{"formula": "amorphous InGaZnO4 (cooled at 270 K/ps)", "case": "O atom (bonded to 1 In, 2 Ga and 1 Zn; 2.83 Å from the defect) at an O vacancy holding one H (charge -1; as H on metal; the missing O was bonded to 2 In, 1 Ga and 1 Zn; nearest metals In at 1.9 Å, Ga at 1.9 Å, Zn at 2.0 Å, In at 2.7 Å and Ga at 3.6 Å)", "xc": "LAK on r²SCAN geometries", "remark": "such values missed their lab check; a learned potential made the glass; it may ionize in a larger cell; metals trap two of the electrons, and in HSE06 such forms are almost never as stable as charge +1", "C_Q(¹⁷O) [MHz]": 1.88}
{"formula": "Si(001) surface covered with Si4O5N2", "case": "Si dangling bond (backed by three Si, a model of the Pb1 centre) near the interface, 1.0 Å into the Si from interface 2, total charge 0, reaction: Si-H → bare Si + H on a nearby anion", "xc": "RPBE + transition-state theory with a kT/h prefactor", "remark": "one path at one site in one model; the same calculation in HSE06 missed its lab check", "log10(kf/s⁻¹) with zero-point energy correction at 125 °C": -8.1, "log10(kf/s⁻¹) with zero-point energy correction at 400 °C": 0.7}